Calculated properties

near-interface Si dangling bond (back bonds: 2 N, 1 O) in Si<sub>2</sub>N<sub>2</sub>O on Si(001) (3.4 Å into the amorphous Si2N2O from interface 2, total charge 0, reaction: Si• + H2 → Si-H + H) was studied in HSE06 (remark: one path at one site in one model; an end point may not be fully relaxed; not checked against measurements), where its reaction energy ΔE<sub>r</sub> with non-interacting reactants and non-interacting products equals 0.84 eV.
Within HSE06, F on O's site next to Mg on Zr's site in monoclinic ZrO2 in P21/c (charge 0, spin 1/2, on the O site with 3 Zr at a mean 2.09 Å, about C1 symmetry, nucleus: Mg with 1 F at 2.06 Å and 6 O at 2.14 to 2.45 Å, part of the defect, 2.18 Å from the atom with the most spin) (remark: this charge is never the stable one) is found to have a ²⁵Mg nuclear quadrupole coupling constant of -4.42 MHz, an electric field gradient asymmetry parameter of 0.83, a net spin within the atom's Voronoi cell of -0.003 electrons, a s-orbital spin population in the atom's PAW sphere of -0.001 electrons and an integrated p spin density inside the atomic PAW sphere of -0.001 electrons.
Within transition-state theory on PBEsol, isolated W_ad on Ti(0001) (biaxial tension, ε = 3%) (remark: not checked against measurements; functionals disagree on its spin; the prefactor is assumed, and may be tenfold off) is found to have a surface-diffusion hop rate per path, lowest-barrier direction, 25 °C of 1.2e+10 s⁻¹, a surface-diffusion hop rate per path, lowest-barrier direction, 100 °C of 5.2e+10 s⁻¹ and a surface-diffusion hop rate per path, lowest-barrier direction, 250 °C of 3.1e+11 s⁻¹.
Within HSE06+D3(BJ)//r²SCAN+rVV10, a single Mo atom adsorbed on monolayer 1T-SnS<sub>2</sub> (unreacted with the surface) (remark: the same calculation in r2SCAN+rVV10 missed its lab check) is found to have an E<sub>b</sub> = E<sub>slab</sub> + E<sub>atom</sub> − E<sub>slab</sub>+atom of 4.32 eV.
Within HSE06-D3//r²SCAN+rVV10, MeOH adsorbed on AlN(0001), with OH on three in four of the top Al atoms and H2O on the rest (coverage 1.00 per nm², intact) (remark: not checked against measurements; the slab has an unscreened polarization field; the surface is metastable, as it has a lower form) is found to have an electronic adsorption energy ΔE<sub>ads</sub>, exothermic negative of -0.77 eV.
Within r²SCAN, fcc Ir Σ9 (114)[1-10] symmetrical tilt grain boundary with Co impurity (one solute atom per 1.25 nm²) (remark: only its sign was checked against measurements; the parted cell's thin grains changed as it relaxed) is found to have a Rice-Wang strengthening energy per solute atom (positive = strengthening, negative = embrittling), solute in its most stable site on either fracture surface of -0.36 eV and a change in ideal work of separation per area, solute in its most stable free-surface site on either side of -0.05 J m⁻².
Within r²SCAN, a CuInP<sub>2</sub>Se<sub>6</sub> monolayer isostructural with monolayer CuInP<sub>2</sub>S<sub>6</sub> (at +1% biaxial strain, in a form with the mobile ion in the middle plane, moved towards the other metal, on the polar form's lattice) (remark: not checked against measurements) is found to have an energy relative to the polar phase of 137.52 meV per 10-atom cell.
A Se vacancy paired with a N-for-Se substitution (VSe–NSe) in 2H-WSe<sub>2</sub> (2H polytype, at the measured lattice, charge +1, C3v symmetry, local vibrational mode: the 2nd highest of 2) was studied in PBEsol, where its harmonic wavenumber ν̃ equals 458 cm^-1.
Within RPBE//rev-vdW-DF2, dissociation of adsorbed SiH<sub>3</sub>N(CH<sub>3</sub>)<sub>2</sub> into SiH<sub>2</sub>N(CH<sub>3</sub>)<sub>2</sub>* and H* on Si-terminated WSi<sub>2</sub>(112) (tetragonal phase) bearing 9.6 CO per nm² (1.24 nm² cell) (remark: the surface itself rearranges; the layer rearranges into a lower form than its reference; an adsorbed state may be short-lived; the layer has a lower arrangement that the search missed; the barrier may be far too high, as the path may not begin at the reactant's lowest pose; the saddle has no imaginary mode on a rigid slab; counts from the reactant's rearranged layer; the search may have missed a lower arrangement of the layer; may include a further rebuilding of the surface; the layer is metastable; the reactant is unbound in this method, so this means little) is found to have an E<sub>a</sub> from the adsorbed reactant of 0.84 eV.
Within RPBE, diffusion of the pair of substitutional Al and a vacancy on Ta sites along the (11-21) twin boundary in WC-type TaN (remark: not checked against measurements; not relaxed in its magnetic state) is found to have a ΔE<sub>seg</sub> (reference: same defect in bulk TaN, negative = segregation favored) of -1.96 eV.
Within HSE06, Al on Hf's site next to Si on Hf's site in HfZrO4 in Pc (polar orthorhombic phase, Hf and Zr in alternate (001) planes, charge 0, spin 1/2, about C1 symmetry, nucleus: Zr with 7 O at 2.02 to 2.37 Å, 2.15 Å from the atom with the most spin) (remark: a lower, rearranged state exists; the isotropic part is numerically unsure by about 3 MHz; the isotropic part lacks core polarization) is found to have an isotropic ⁹¹Zr HFCC of 7.38 MHz.
A Ga atom (bonded to 4 O; 3.80 Å from the defect) at an O vacancy holding two H (charge 0; as two H on metals; the missing O was bonded to 3 Ga; nearest metals Ga at 1.6 Å, Ga at 2.0 Å, Ga at 2.1 Å, Ga at 3.0 Å and Ga at 3.6 Å) in a-Ga<sub>2</sub>O<sub>3</sub> was studied in r²SCAN (remark: such values missed their lab check; a learned potential made the glass), where its NQCC C_Q for Ga-71 equals 14.0 MHz and its quadrupolar asymmetry parameter η<sub>Q</sub> equals 0.75.